Within DD-RSH-CAM, interstitial P in rock-salt PbSe (Fm-3m) (remark: this charge state isn't settled) is found to have a P–Se nearest-neighbour bond length for charge +3 of 2.23 Å, a P–Se nearest-neighbour bond length for charge 0 of 2.18 Å and a P–Se nearest-neighbour bond length for charge -1 of 2.20 Å.

Within ωB97M-V/C-PCM//B3LYP-D4, hydrolytic cleavage of the indium–oxygen bond of the In₂O₃ model compound In(OH)F(H₂O)-OIn(OH)₂(H₂O) by H₃O⁺ in aqueous acid (3 additional explicit water molecules, 1 M etchant, hydrolysis) (remark: this method missed its lab check; the change with temperature is unreliable; the metal has fewer neighbors than in many solids, so may react far more easily than its film; the metal may hold too few waters; ωB97M-V's barriers on metals are below measured ones; forms with a further bridge, which can be much lower, were left out) is found to have a log₁₀(k_TST/s⁻¹) per bond (80 °C, [etchant] = 1 M) of 6.2 and a log₁₀(k_TST/s⁻¹) per bond (160 °C, [etchant] = 1 M) of 7.3.

An O atom (bonded to 4 Zn; 2.60 Å from the defect) at an O vacancy holding one H (charge -1; as H on metal; the missing O was bonded to 1 Ga and 3 Zn; nearest metals Zn at 1.5 Å, Ga at 1.7 Å, Zn at 2.0 Å, Zn at 2.3 Å and Ga at 3.5 Å) in amorphous In-Ga-Zn-O (In:Ga:Zn = 1:3:6) was studied in HSE06 on r2SCAN geometries (remark: such values missed their lab check; a learned potential made the glass; metals trap two of the electrons, and in HSE06 such forms are almost never as stable as charge +1), where its C_Q (e²qQ/h) of ¹⁷O equals -2.23 MHz.

Within RPBE//rev-vdW-DF2, the elementary step Ta(N(CH₃)₂)5(NH₃)(ads) → Ta(N(CH₃)₂)5(NH₂)(ads) + H(ads) on N-terminated ε-TaN(101̄1) (remark: further bonds break past the saddle) is found to have an activation energy from the adsorbed reactant of 1.08 eV.

Within r2SCAN+rVV10//rev-vdW-DF2, the reaction SiH2Cl2* → SiHCl2* + H* on Si-terminated IrSi(011) (axes b < a < c) precovered with 2.5 CH2CHCH2 per nm² (slab cell with a surface area of 1.57 nm²) (remark: not checked against measurements) is found to have a reaction energy with each species adsorbed separately of -1.81 eV.

Within r²SCAN, an O atom (bonded to 3 In; to 4 In without the defect; 2.52 Å from the defect) at an O vacancy (charge +2; the missing O was bonded to 3 In; nearest metals In at 2.1 Å, In at 2.2 Å, In at 2.5 Å, In at 3.4 Å and In at 3.8 Å) in amorphous In2O3 (remark: such values missed their lab check; a learned potential made the glass) is found to have a C_Q (e²qQ/h) of ¹⁷O of 4.26 MHz and a quadrupolar asymmetry parameter η_Q of 0.35.

An O atom (bonded to 2 Ga and 1 Zn; 2.76 Å from the defect) at interstitial H (charge -1; as a hydroxyl; nearest metals Zn at 2.5 Å, Ga at 2.5 Å, Ga at 2.6 Å, Zn at 2.9 Å and Ga at 3.1 Å) in amorphous In-Ga-Zn-O (In:Ga:Zn = 1:2:1) was studied in HSE06 on r2SCAN geometries (remark: such values missed their lab check; a learned potential made the glass; it may ionize in a larger cell; metals trap two of the electrons, and in HSE06 such forms are almost never as stable as charge +1; includes a lasting rearrangement of the glass), where its C_Q (e²qQ/h) of ¹⁷O equals 5.49 MHz.

Within harmonic transition-state theory on RPBE//rev-vdW-DF2, the reaction Ir(hfac)(CO)2* → Ir(hfac)(CO)* + CO* on Ir(111) precovered with 1.2 hfac per nm² (1.61 nm² cell, hfac: hexafluoroacetylacetonate) (remark: may be too fast, as any rise to the separated fragments isn't counted) is found to have a log10(k_1/s⁻¹), forward step, T = 200 °C of -1.3, a log10(k_1/s⁻¹), forward step, T = 300 °C of 1.0, a log10(k_1/s⁻¹), forward step, T = 400 °C of 2.7 and a log₁₀ of the reaction probability per gas-surface collision at 300 °C, without blocking by the layer of -14.3.